Computed values

[harmonic transition-state theory on rev-vdW-DF2] Cl-transfer step from adsorbed RuCl(CO)₂ to the Ru(0001) surface, RuCl(CO)₂* → Ru(CO)₂* + Cl* (remark: this method missed its lab check on barriers; a ligand is bound by another atom than usual): log10 of the backward rate constant in s⁻¹ (300 °C, per site at unit coverages) = 8.3
[harmonic transition-state theory on optB88-vdW//rev-vdW-DF2] the reaction NiCp(NO)* → Ni(Cp)* + NO* on Al-terminated NiAl(100) (remark: the same calculation in rev-vdW-DF2 missed its lab check on barriers; it probably has a faster way to split; no saddle, as the path falls straight to the products): log10 of the backward rate constant in s⁻¹ (300 °C, per site at unit coverages) = -1.3, log10 of the reaction probability per collision from the gas (300 °C) = 0.0